{"formula": "Ta6Al7", "sg": "R-3m, rhombohedral", "case": "(10-11) facet, t_film = 4.4 Å", "xc": "EAM (force field)", "surface energy γ [J/m²]": 1.45}
{"formula": "Hf4Se", "sg": "I-42d, tetragonal", "case": "(100) facet, t_film = 8.2 Å", "xc": "DFT-r2SCAN", "surface energy γ [J/m²]": 1.62}